Computed values

Q: What does harmonic transition-state theory on RPBE//rev-vdW-DF2 give for the reaction TaH3Cp2* → TaH3(Cp)* + (Cp)* on N-terminated ε-TaN(10-11) (remark: it probably has a faster way to split)?
A: The lg(k_rev/s⁻¹) at 300 °C, site-normalised, unit coverages is -5.9 and the log10 of the probability of reaction per surface impingement from the gas at 300 °C is 0.0.

Task: estimate the PBEsol ΔSCF on r2SCAN+rVV10 geometries result for a Cl atom (bonded to Mo, and to Ga of the surface; one of 2 alike) of intact adsorbed MoO2Cl2 on β-Ga2O3 (010) surface without adsorbates (coverage = 0.73/nm2) (remark: not checked against measurements; the surface is metastable, as it has a lower form; at best metastable, as a reacted form is lower).
Answer: Cl 2p3/2 binding energy minus that of Cl bonded to Mo in gaseous MoO2Cl2 -1.92 eV